With optB88-vdW//rev-vdW-DF2, we obtain for Al(C2H5)(dmap) adsorbed on Al/Cu-terminated η2-CuAl(001) (axes b < c < a) (dmap: 1-dimethylamino-2-propoxide) (remark: the same calculation in rev-vdW-DF2 missed its lab check) a reaction energy of formation from solid aluminum and the gases CH₄, H₂O, NH₃ and H₂ of 2.37 eV.

With optB88-vdW//rev-vdW-DF2, we obtain for Cu(CF3C(O)CC(CF3)O)(hfac) adsorbed on Al/Cu-terminated θ-CuAl2(101) (hfac: hexafluoroacetylacetonate) (remark: the same calculation in rev-vdW-DF2 missed its lab check; the surface itself rearranges) a reaction energy of formation from solid copper and the gases H₂O, CH₄, HF and H₂ of 16.50 eV.

Calculations on a Si monovacancy in the vicinity of the Si₀.₅Ge₀.₅(001)/SiO₂ interface with Si₀.₅Ge₀.₅ biaxially strained to the Si lattice parameter (4.9 Å into Si₀.₅Ge₀.₅ from interface 1, site bonded to 2 Ge + 2 Si, E_F at the Si₀.₅Ge₀.₅ VBM, against Si) with r²SCAN (remark: one site in one model; a nearby site is lower; a lower state of another sort isn't counted; not checked against measurements) yield an E_form(q = -1) of 3.12 eV and an E_form(q = -2) of 3.39 eV.

Calculations on an O vacancy near the interface between amorphous Al₂O₃ and monolayer MoS₂, Al₂O₃ on top (4.4 Å inside amorphous Al₂O₃ from interface 1, site coordinated by 3 Al, Fermi level at the valence band maximum of single-layer MoS₂, relative to O₂ molecules) with HSE06+D3(BJ) (remark: one site in one model; includes a wider rearrangement of the stack; not converged with the cell's size; a lower structure may be missing; not checked against measurements) yield an E_form(q = +2) of 1.52 eV.

With RPBE//rev-vdW-DF2, we obtain for SiCl3 adsorbed on Rh(100) (remark: the same calculation in rev-vdW-DF2 missed its lab check; some starts fell apart, so it may be short-lived) a formation energy (gas-phase references: HCl, SiH₄, H₂) of -2.93 eV.

With HISS, we obtain for H interstitial near the o-HfO₂(100)/a-Al₂O₃ interface (6.3 Å into the orthorhombic HfO2 from interface 2, bonded to 1 O at charge +1, bonded to 2 Hf at charge -1, Fermi level at the VBM of orthorhombic HfO2, against H2 molecules) (remark: one site in one model; its depth differs with its charge; not checked against measurements) an E_form(q = +1) of -3.44 eV.

With optB88-vdW//rev-vdW-DF2, we obtain for BH₂* on Br-precovered Mo(321), 6.3 Br nm⁻² (slab cell with a surface area of 1.11 nm²) (remark: the same calculation in rev-vdW-DF2 missed its lab check on clean surfaces) a formation energy with BH₃(g) and H₂(g) as reference states of -1.99 eV and an adsorption energy relative to that on the clean surface (positive = destabilized) of 0.54 eV.

With optB88-vdW//rev-vdW-DF2, we obtain for ring adsorbate cyclo[CH(SiCl)CHCHCHCH] on ScSi(010) (Sc/Si-terminated, c < a < b) (remark: the same calculation in rev-vdW-DF2 missed its lab check; some starts fell apart, so it may be short-lived) an E_form using HCl, SiH₄, CH₄ and H₂ gases as references of 3.97 eV.

Calculations on interstitial-type Cu defect near the boundary of non-crystalline Al₂O₃ on non-crystalline InGa₃Zn₂O₈ (1.0 Å into the amorphous InGa3Zn2O8 from interface 2, bonded to 4 O at charge +3, bonded to 2 O at charge +1, Fermi level at the VBM of amorphous InGa3Zn2O8, against fcc Cu) with HISS (remark: one site in one model; includes a wider rearrangement of the stack; the defect moves or rebonds away from this site; not converged with the cell's size; a hybrid's energy for a metal is a doubtful reference; not checked against measurements) yield an E_form(q = +3) of -6.15 eV and an E_form(q = +2) of -5.66 eV.

With HISS, we obtain for Ga on As's site near the interface of Al2O3 on In0.5Ga0.5As(110) (5.1 Å into the In0.5Ga0.5As from interface 1, the upper (110) face of In0.5Ga0.5As against Al2O3, at a site bonded to 2 Ga + 2 In, Fermi level at the VBM of In0.5Ga0.5As, against α-Ga and grey As) (remark: one site in one model; a hybrid's energy for a metal is a doubtful reference; not checked against measurements) an E_form(q = +2) of 2.80 eV, an E_form(q = +1) of 2.59 eV, an E_form(q = 0) of 2.61 eV, an E_form(q = -1) of 2.97 eV and an E_form(q = -2) of 3.70 eV.

Calculations on an interstitial H atom near the interface of an Al₂O₃ layer on Si(001) (3.7 Å into the Si from interface 1, the upper (001) face of Si against Al2O3, bonded to 2 Si at charge +1, bonded to 1 Si at charge -1, Fermi level at the VBM of Si, against H2 molecules) with HISS (remark: one site in one model; not checked against measurements) yield an E_form(q = 0) of 1.54 eV and an E_form(q = -1) of 2.66 eV.

With HSE, we obtain for a substitutional fluorine impurity (F_O) in an amorphous oxide of In and Zn in the atomic ratio 1:3 (on a fourfold O site with Zn (1.99, 2.02 Å) and In (2.13, 2.30 Å) neighbors in the pristine host, Fermi energy at the conduction band edge, with respect to ½F₂ and ½O₂) (remark: a learned potential made the glass; not checked against measurements; one site in one model; includes a lasting rearrangement of the glass) an E_form, charge state +1 of -1.38 eV.

Calculations on SiF₃ on Ru/Si-terminated CsCl-type RuSi(110) precovered with 14.4 Si atoms per square nanometre (slab cell with a surface area of 0.97 nm²) with RPBE//rev-vdW-DF2 (remark: the same calculation in rev-vdW-DF2 missed its lab check on clean surfaces) yield a formation energy (gas-phase references: HF, SiH₄, H₂) of -3.49 eV and an adsorption energy relative to that on the clean surface (positive = destabilized) of 0.48 eV.

With HSE, we obtain for H interstitial near the o-Hf₀.₅Zr₀.₅O₂(100)/a-Al₂O₃ interface (0.1 Å into the amorphous Al2O3 from interface 1, bonded to 1 O at charge +1, bonded to 2 Al at charge -1, Fermi level at the VBM of orthorhombic Hf0.5Zr0.5O2, against H2 molecules) (remark: one site in one model; its depth differs with its charge; not checked against measurements) an E_form(q = -1) of 4.98 eV.

Calculations on Si/Ti-terminated Ti₅Si₃(0001) with adsorbed Ti(CH₂)Cl₃ with RPBE//rev-vdW-DF2 (remark: the same calculation in rev-vdW-DF2 missed its lab check; the program warned about an electronic state) yield an energy of formation from Ti(s), CH₄(g), HCl(g) and H₂(g) of -3.80 eV.

With r²SCAN+rVV10//rev-vdW-DF2, we obtain for adsorbed CH₂CH(O)CCH on Ir(100) (remark: the same calculation in rev-vdW-DF2 missed its lab check) a formation energy (gas-phase references: CH₄, H₂O, H₂) of 3.67 eV.

Calculations on interstitial-type O defect near the boundary of non-crystalline Al₂O₃ on non-crystalline In₃GaZn₂O₈ (0.3 Å into the amorphous Al2O3 from interface 1, bonded to 3 Al at charge 0, bonded to 3 Al + 1 In at charge -2, Fermi level at the VBM of amorphous In3GaZn2O8, against O2 molecules) with HISS (remark: one site in one model; the defect moves or rebonds away from this site; its depth differs with its charge; not checked against measurements) yield an E_form(q = -1) of 4.05 eV.

Calculations on low-density amorphous InGaZnO₄ (mass density 5.53 g/cm³) containing an F_i defect (site where the defect resides as a fluoride anion in charge state -1, F coordinated by Ga (2.03 Å), Zn (2.27 Å) and In (2.58 Å), Fermi level at the conduction band minimum, relative to ½F₂) with HISS (remark: a learned potential made the glass; not checked against measurements; one site in one model; includes a lasting rearrangement of the glass) yield an E_form, charge state -1 of -3.48 eV.

With DD-PBE0, we obtain for a-In-Zn-O (In:Zn = 2:1) containing an Cl_i defect (at a site where it is a chloride anion at net charge -1, Cl bound to neighboring Zn at 2.23 Å and In at 2.79 Å, electron chemical potential at the CBM, μ_Cl = ½μ(Cl₂)) (remark: a learned potential made the glass; not checked against measurements; one site in one model) an E_form, charge state -1 of -0.70 eV.

With HSE, we obtain for V_In near the HfO₂/In-terminated InAs(001) interface (6.7 Å into the InAs from interface 2, the lower cation-terminated (001) face of InAs against HfO2, at a site bonded to 4 As, Fermi level at the VBM of InAs, against tetragonal In) (remark: one site in one model; the defect moves or rebonds away from this site; a hybrid's energy for a metal is a doubtful reference; not checked against measurements) an E_form(q = +3) of 2.25 eV, an E_form(q = +2) of 2.82 eV, an E_form(q = +1) of 2.50 eV and an E_form(q = 0) of 3.32 eV.

With HSE, we obtain for interstitial H near the HfO₂–GaAs(001) interface (Ga-terminated GaAs) (0.1 Å into the GaAs from interface 2, the lower cation-terminated (001) face of GaAs against HfO2, bonded to 1 O at charge +1, bonded to 1 Ga + 1 Hf at charge -1, Fermi level at the VBM of GaAs, against H2 molecules) (remark: one site in one model; not checked against measurements) an E_form(q = +1) of -0.26 eV and an E_form(q = -1) of 1.82 eV.

With RPBE//rev-vdW-DF2, we obtain for Rh(CO)₂ on Al/Rh-terminated RhAl(110) in the presence of preadsorbed Al(CH₃) (5.9 × 10¹⁴ cm⁻²) (slab cell with a surface area of 1.01 nm²) (remark: the same calculation in rev-vdW-DF2 missed its lab check on clean surfaces) an energy of formation from Rh(s), CH₄(g), H₂O(g) and H₂(g) of 3.35 eV and an adsorption energy relative to that on the clean surface (positive = destabilized) of 0.52 eV.

With r²SCAN+rVV10//rev-vdW-DF2, we obtain for a SiH₃ adsorbate on Si-terminated TaSi₂(101̄2) bearing 6.5 I atoms nm⁻² (slab cell with a surface area of 1.53 nm²) (remark: the same calculation in rev-vdW-DF2 missed its lab check on clean surfaces; the surface itself rearranges; the layer rearranges into a higher form than its reference, and a lower one may exist; an adsorbed state may be short-lived; the search may have missed a lower arrangement of the layer) a formation energy with SiH₄(g) and H₂(g) as reference states of 0.55 eV and an adsorption energy relative to that on the clean surface (positive = destabilized) of 1.53 eV.

Calculations on Al(CH₃CH(CH₂)CH₃)3Cl(ads) on Ni₂Al₃(101̄1) (Al termination) with RPBE//rev-vdW-DF2 (remark: the same calculation in rev-vdW-DF2 missed its lab check) yield an energy of formation from Al(s), CH₄(g), HCl(g) and H₂(g) of 8.10 eV.

Calculations on a Si vacancy near the interface of HfO2/SiO2 on Si(110) (6.5 Å into the Si from interface 4, the lower (110) face of Si against SiO2, at a site bonded to 4 Si, Fermi level at the VBM of Si, against Si) with HISS (remark: one site in one model; not checked against measurements) yield an E_form(q = 0) of 4.60 eV.

Calculations on atomic H adsorbed on Ru(0001) precovered with 1.9 (MeCp) per nm² (slab cell with a surface area of 1.59 nm²) with RPBE//rev-vdW-DF2 (remark: the same calculation in rev-vdW-DF2 missed its lab check on clean surfaces) yield a formation energy E_f with respect to gaseous H₂ of -0.46 eV.

Calculations on oxygen vacancy (V_O) close to the interface between amorphous ZrO₂ and amorphous Al₂O₃ (d = 5.2 Å from interface 1 into a-Al₂O₃, local coordination 3 × Al, E_F = E_V (a-ZrO₂), μ ref. O₂ molecule) with r²SCAN (remark: one site in one model; not checked against measurements) yield an E_form(q = +1) of 5.13 eV and an E_form(q = 0) of 6.88 eV.

Calculations on Si-terminated PtSi(011) (axes b < a < c) with 7.6 F per nm² preadsorbed plus adsorbed atomic H (slab cell with a surface area of 1.58 nm²) with RPBE//rev-vdW-DF2 (remark: the same calculation in rev-vdW-DF2 missed its lab check on clean surfaces; the surface itself rearranges; the layer rearranges into a lower form than its reference; an adsorbed state may be short-lived; the layer has a lower arrangement that the search missed; may include a further rebuilding of the surface) yield a formation energy E_f with respect to gaseous H₂ of 0.15 eV and an adsorption energy relative to that on the clean surface (positive = destabilized) of 0.75 eV.

Calculations on Ga vacancy near the pseudomorphic In₀.₅Ga₀.₅As/InP(001) interface (2.3 Å into the In0.5Ga0.5As from interface 1, at a site bonded to 4 As, Fermi level at the VBM of In0.5Ga0.5As, against α-Ga) with r²SCAN (remark: one site in one model; not checked against measurements) yield an E_form(q = -2) of 3.61 eV and an E_form(q = -3) of 4.03 eV.

Calculations on Ni(CH2CHCH2)Cp adsorbed on Si-terminated NiSi2(111) precovered with 5.2 CH2CHCH2 per nm² (slab cell with a surface area of 1.15 nm²) with rev-vdW-DF2 (remark: this method missed its lab check on clean surfaces; the search may have missed a lower arrangement of the layer) yield a formation energy with respect to gas-phase allyl(cyclopentadienyl)nickel of -0.57 eV.

With HISS, we obtain for V_In near the Al₂O₃/In-terminated InP(001) interface (9.4 Å into the InP from interface 2, the lower cation-terminated (001) face of InP against Al2O3, at a site bonded to 4 P, Fermi level at the VBM of InP, against tetragonal In) (remark: one site in one model; a hybrid's energy for a metal is a doubtful reference; not checked against measurements) an E_form(q = -2) of 6.79 eV and an E_form(q = -3) of 8.11 eV.

Calculations on an oxygen vacancy (V_O) in the vicinity of the β-Ga₂O₃(2̄01)/amorphous SiO₂ interface (5.8 Å into the amorphous SiO2 from interface 2, at a site bonded to 2 Si, Fermi level at the VBM of β-Ga2O3, against O2 molecules) with r²SCAN (remark: one site in one model; not converged with the cell's size; not checked against measurements) yield an E_form(q = +2) of 2.44 eV and an E_form(q = +1) of 5.03 eV.